Computed values

formula	symmetry	theory	result
Si3C3H4	Imm2	DFT (r2SCAN)	volumetric mass density 1.90 g cm⁻³; energy relative to the most stable decomposition products 51 meV/atom; atomisation energy per atom 4.81 eV atom⁻¹
N3TiV2	C2/m	DFT (r2SCAN)	modulus of rigidity (G) 185 GPa; Young's modulus 452 GPa